Simulation summary

formula, symmetry, method, result
orthorhombic Tl3Mg5, Cmmm, "the bands' velocities (r²SCAN, with PBEsol's spin-orbit correction)", r2SCAN plasma frequency 6.07 eV
orthorhombic InZr4C2, Cmcm, DFT (r2SCAN), "r2SCAN plasma frequency 3.36 eV; 300 K resistivity of 8-nm-wide square nanowires calculated with the r²SCAN functional 35.1 uOhm cm; ρ_ph(77 K) from Ziman's formula with r2SCAN 4.85 uOhm cm; τ_Drude (300 K, r2SCAN) 10.8 fs; temperature coefficient of the phonon-limited resistivity at 300 K in r2SCAN 0.404 % per K; resistivity ratio of the least conductive to the most conductive direction at the r2SCAN level 2.22"
monoclinic RhNi3Si4, Pm, DFT (r2SCAN), "r2SCAN plasma frequency 4.26 eV; 300 K resistivity of 8-nm-wide square nanowires calculated with the r²SCAN functional 26.7 uOhm cm; ρ_ph(77 K) from Ziman's resistivity formula 8.08 uOhm cm; τ_Drude (300 K, r2SCAN) 7.2 fs; temperature coefficient of the phonon-limited resistivity at 300 K in r2SCAN 0.348 % per K; resistivity ratio of the least conductive to the most conductive direction at the r2SCAN level 3.70"
monoclinic Zr6C5, C2/m, DFT (r2SCAN), "r2SCAN plasma frequency 3.55 eV; 300 K resistivity of 8-nm-wide square nanowires calculated with the r²SCAN functional 33.6 uOhm cm; ρ_ph(77 K) from Ziman's formula with r2SCAN 1.21 uOhm cm; τ_Drude (300 K, r2SCAN) 19.0 fs; temperature coefficient of the phonon-limited resistivity at 300 K in r2SCAN 0.493 % per K; electrical resistivity anisotropy ratio (max/min) 1.41"
orthorhombic SnZnAg6, Amm2, DFT (r2SCAN), "r2SCAN plasma frequency 7.26 eV; 300 K resistivity of 8-nm-wide square nanowires calculated with the r²SCAN functional 16.6 uOhm cm; ρ_ph(77 K) from Ziman's formula with r2SCAN 1.88 uOhm cm; τ_Drude (300 K, r2SCAN) 10.6 fs; temperature coefficient of the phonon-limited resistivity at 300 K in r2SCAN 0.342 % per K; resistivity ratio of the least conductive to the most conductive direction at the r2SCAN level 1.32"
ZrSb, P213, "the bands' velocities (r²SCAN, with PBEsol's spin-orbit correction)", r2SCAN plasma frequency 3.76 eV
tetragonal Al4RhNi3, P4/mmm, DFT (r2SCAN), "r2SCAN plasma frequency 5.64 eV; 300 K resistivity of 8-nm-wide square nanowires calculated with the r²SCAN functional 17.9 uOhm cm; ρ_ph(77 K) from Ziman's resistivity formula 1.05 uOhm cm; τ_Drude (300 K, r2SCAN) 20.5 fs; temperature coefficient of the phonon-limited resistivity at 300 K in r2SCAN 0.374 % per K; resistivity ratio of the least conductive to the most conductive direction at the r2SCAN level 1.12"
tetragonal MgHo2Ge2, P4/mbm, DFT (r2SCAN), r2SCAN plasma frequency 2.76 eV; τ_Drude(300 K) 18.7 fs; temperature coefficient of the phonon-limited resistivity at 300 K 0.360 % per K; electrical resistivity anisotropy ratio (max/min) 1.74; smallest principal value of the phonon-limited resistivity tensor at 300 K 24.67 uOhm cm
tetragonal Hf3Te2, I4/mmm, "the bands' velocities (r²SCAN, with PBEsol's spin-orbit correction)", r2SCAN plasma frequency 2.94 eV
tetragonal Cu3AsSe4, I-42m, DFT (r2SCAN), "r2SCAN plasma frequency 1.87 eV; 300 K resistivity of 8-nm-wide square nanowires calculated with the r²SCAN functional 126.0 uOhm cm; ρ_ph(77 K) from Ziman's formula with r2SCAN 13.03 uOhm cm; τ_Drude (300 K, r2SCAN) 20.0 fs; temperature coefficient of the phonon-limited resistivity at 300 K in r2SCAN 0.352 % per K; resistivity ratio of the least conductive to the most conductive direction at the r2SCAN level 1.23"
trigonal Hf2O, P-31m, DFT (r2SCAN), "r2SCAN plasma frequency 2.65 eV; 300 K resistivity of 8-nm-wide square nanowires calculated with the r²SCAN functional 36.2 uOhm cm; ρ_ph(77 K) from Ziman's formula with r2SCAN 5.55 uOhm cm; τ_Drude (300 K, r2SCAN) 19.8 fs; temperature coefficient of the phonon-limited resistivity at 300 K in r2SCAN 0.372 % per K; electrical resistivity anisotropy ratio (max/min) 2.36"
Zr2TaC3, I4/mmm, DFT (r2SCAN), "r2SCAN plasma frequency 5.47 eV; 300 K resistivity of 8-nm-wide square nanowires calculated with the r²SCAN functional 22.5 uOhm cm; ρ_ph(77 K) from Ziman's formula with r2SCAN 2.36 uOhm cm; τ_Drude (300 K, r2SCAN) 8.6 fs; temperature coefficient of the phonon-limited resistivity at 300 K in r2SCAN 0.437 % per K; resistivity ratio of the least conductive to the most conductive direction at the r2SCAN level 1.35"
hexagonal Sn3Cd6Ba2, P-62m, DFT (r2SCAN), r2SCAN plasma frequency 2.56 eV; 300 K resistivity of 8-nm-wide square nanowires calculated with the r²SCAN functional 85.2 uOhm cm; ρ_ph(77 K) from Ziman's formula with r2SCAN 25.84 uOhm cm; τ_Drude(300 K) 6.7 fs; temperature coefficient of the phonon-limited resistivity at 300 K in r2SCAN 0.339 % per K; resistivity ratio of the least conductive to the most conductive direction at the r2SCAN level 2.47
orthorhombic Ga4Mg2Sm, Immm, DFT (r2SCAN), "r2SCAN plasma frequency 4.48 eV; 300 K resistivity of 8-nm-wide square nanowires calculated with the r²SCAN functional 30.2 uOhm cm; ρ_ph(77 K) from Ziman's formula with r2SCAN 4.43 uOhm cm; τ_Drude (300 K, r2SCAN) 9.8 fs; temperature coefficient of the phonon-limited resistivity at 300 K 0.355 % per K; resistivity ratio of the least conductive to the most conductive direction at the r2SCAN level 4.19"
Ti2InN, P63/mmc, DFT (r2SCAN), "r2SCAN plasma frequency 3.40 eV; 300 K resistivity of 8-nm-wide square nanowires calculated with the r²SCAN functional 54.5 uOhm cm; ρ_ph(77 K) from Ziman's formula with r2SCAN 2.89 uOhm cm; τ_Drude (300 K, r2SCAN) 12.6 fs; temperature coefficient of the phonon-limited resistivity at 300 K in r2SCAN 0.424 % per K; resistivity ratio of the least conductive to the most conductive direction at the r2SCAN level 1.09"
cubic Ga2Ni6Ho3, Im-3m, DFT (r2SCAN), r2SCAN plasma frequency 2.20 eV; 300 K resistivity of 8-nm-wide square nanowires calculated with the r²SCAN functional 138.4 uOhm cm; ρ_ph(77 K) from Ziman's formula with r2SCAN 17.55 uOhm cm; τ_Drude(300 K) 9.9 fs; temperature coefficient of the phonon-limited resistivity at 300 K in r2SCAN 0.355 % per K; resistivity ratio of the least conductive to the most conductive direction at the r2SCAN level 1.00